Computed values

## Cd4ZnS4Se (R3m), +3.6% biaxial strain in the (0001) plane
r2SCAN results
energy difference ΔE with respect to the unstrained lattice: 19.94 meV/atom
average in-plane stress (tensile positive): 3.475 GPa

## Al2BAs3 (I-4m2), +0.75% biaxial strain in the (001) plane
SCAN+rVV10 results
energy difference ΔE with respect to the unstrained lattice: 1.036 meV/atom
average in-plane stress (tensile positive): 1.145 GPa

## barium zincate (BaZnO2) (Cmcm), -1% biaxial strain in the (010) plane
r2SCAN results
energy difference ΔE with respect to the unstrained lattice: 1.709 meV/atom
average in-plane stress (tensile positive): -1.804 GPa

## HgZnSSe (P3m1), +3% biaxial strain in the (0001) plane
PBEsol results
energy difference ΔE with respect to the unstrained lattice: 11.83 meV/atom
average in-plane stress (tensile positive): 2.596 GPa

## Mg2Cd3S4Se (Imm2), +1.5% biaxial strain in the (001) plane, other dimensions held
PET-OMAD-S (machine-learned potential) results
energy difference ΔE with respect to the unstrained lattice: 3.987 meV/atom
average in-plane stress (tensile positive): 1.691 GPa

## Cs2AuCl (Cmcm), +1.2% biaxial strain in the (001) plane
BEEF-vdW results
remark: doubtful: it relaxed to a cell whose proportions differ from the given one's by over 8%
energy difference ΔE with respect to the unstrained lattice: 0.413 meV/atom
average in-plane stress (tensile positive): 0.157 GPa

## monteponite (cadmium oxide), -0.75% biaxial strain in the (110) plane
r2SCAN results
energy difference ΔE with respect to the unstrained lattice: 0.986 meV/atom
average in-plane stress (tensile positive): -1.626 GPa

## AgBS2 (I-42d), -1% biaxial strain in the (001) plane
r2SCAN results
energy difference ΔE with respect to the unstrained lattice: 1.158 meV/atom
average in-plane stress (tensile positive): -1.124 GPa

## InAl3P3As (Pmm2), +1.5% biaxial strain in the (001) plane
r²SCAN+D3(BJ) results
energy difference ΔE with respect to the unstrained lattice: 3.675 meV/atom
average in-plane stress (tensile positive): 1.754 GPa

## CdZn2In2O6 (R3m), -3% biaxial strain in the (11-20) plane
r2SCAN results
remark: doubtful: two programs disagree under PBEsol
energy difference ΔE with respect to the unstrained lattice: 12.63 meV/atom

## CdBe2S2Se (Imm2), -0.8% uniaxial strain along [100]
r2SCAN results
energy difference ΔE with respect to the unstrained lattice: 0.409 meV/atom
σ (uniaxial, tension positive): -0.905 GPa

## Al3PAsSb (C222), -1% uniaxial strain along [010]
r2SCAN results
energy difference ΔE with respect to the unstrained lattice: 0.559 meV/atom
σ (uniaxial, tension positive): -0.733 GPa

## α-PbO2-type tin dioxide (Pbcn), +5.4% shear strain between [010] and [100]
r2SCAN results
energy difference ΔE with respect to the unstrained lattice: 13.64 meV/atom
shear stress: 6.795 GPa

## GaBP2 (R3m), +1.5% biaxial strain in the (10-10) plane
r2SCAN results
energy difference ΔE with respect to the unstrained lattice: 6.029 meV/atom
average in-plane stress (tensile positive): 3.993 GPa

## HfTiSi2S8 (I-4m2), -2.25% uniaxial strain along [100]
r2SCAN results
energy difference ΔE with respect to the unstrained lattice: 4.432 meV/atom
σ (uniaxial, tension positive): -3.256 GPa

## B2 MnPd (Pm-3m), -1.2% biaxial strain in the (001) plane
MACE-MPA-0 (machine-learned potential) results
remark: not the ground state
energy difference ΔE with respect to the unstrained lattice: 0.789 meV/atom
average in-plane stress (tensile positive): -0.629 GPa